Simulation summary

BaSrRhGe (R3m)
functional: DFT (PBEsol)
K<sub>0</sub>: 23 GPa

LaYSbBi (R3m)
functional: DFT (PBEsol)
K<sub>0</sub>: 59 GPa

La<sub>6</sub>NO<sub>5</sub> (C2/m)
functional: MACE-MPA-0 (machine-learned potential)
K<sub>0</sub>: 140 GPa

LuTlPo<sub>2</sub> (R-3m)
functional: optB88-vdW
K<sub>0</sub>: 33 GPa

Mn<sub>2</sub>Rh<sub>3</sub>Ge (P-3m1)
functional: r2SCAN meta-GGA
K<sub>0</sub>: 196 GPa

Ag<sub>2</sub>Al<sub>6</sub>As<sub>3</sub>PTe<sub>4</sub> (Fmm2)
functional: PET-OMat-S (machine-learned potential)
K<sub>0</sub>: 54 GPa

ZrTiGe<sub>2</sub>O<sub>8</sub> (I-4)
functional: DFT (PBEsol)
K<sub>0</sub>: 219 GPa

Zr4CoNi3Bi4 (P-43m)
functional: MACE-MPA-0 (machine-learned potential)
K<sub>0</sub>: 124 GPa